DFT results

WRe2O6 [P21/c] | the learned potential PET-MAD, at its own relaxed structure and not DFT's | MLIP-optimized volume 10.62 Å^3/atom | formation energy ΔEf predicted by a machine-learned interatomic potential (MLIP) for its own relaxed structure -1.735 eV/atom | MLIP E_hull (MLIP-relaxed structure) 110 meV/atom